Simulation summary

NiCoMg₂As₂ (space group Ibam) | r2SCAN meta-GGA | mean atoms-in-molecules (AIM) basin volume for Mg 6.0 Å3 | mean atoms-in-molecules (AIM) basin volume for Co 13.2 Å3 | mean atoms-in-molecules (AIM) basin volume for Ni 13.7 Å3 | mean atoms-in-molecules (AIM) basin volume for As 26.9 Å3